{"compound": "HCl-dosed clean amorphous HfO2, 10.0 HCl/nm²", "system": "recoil ejection of HCl from the surface, kick along the outward normal to the group HCl as a whole, which has no covalent bonds to the surface and whose Cl lies 1.31 Å below the highest atom, 1.19 nm² cell at 0 K, one trajectory after a recoil of 0.4014 eV", "method": "r2SCAN molecular dynamics", "remark": "may be off, as the trajectory didn't conserve energy well; a learned potential made the glass", "magnetisation integrated within the HCl group's atomic spheres at t = 35.8 fs [μ_B]": 0.00, "magnetisation integrated within the HCl group's atomic spheres at t = 74.8 fs [μ_B]": 0.00, "magnetisation integrated within the HCl group's atomic spheres at t = 119.8 fs [μ_B]": 0.00, "magnetisation integrated within the HCl group's atomic spheres at t = 169.3 fs [μ_B]": 0.00, "magnetisation integrated within the HCl group's atomic spheres at t = 224.8 fs [μ_B]": 0.00, "magnetisation integrated within the HCl group's atomic spheres at t = 286.3 fs [μ_B]": 0.00}